DFT results

single water molecule incorporated molecularly or as two hydroxyl groups in amorphous InGaZnO4 with a low density of 5.24 g cm⁻³, at a site beside a void where it rests at charge 0 as two hydroxyls, with O bonded to Ga at 1.89 Å, In at 2.20 Å, and O bonded to Zn at 2.11 Å, Zn at 2.12 Å, In at 2.28 Å; HSE06 (relaxed in HSE06) (remark: a learned potential made the glass; not checked against measurements, and a related check on crystals missed; one site in one model; includes a lasting rearrangement of the glass); energy change on splitting the molecule into two hydroxyl groups -0.17 eV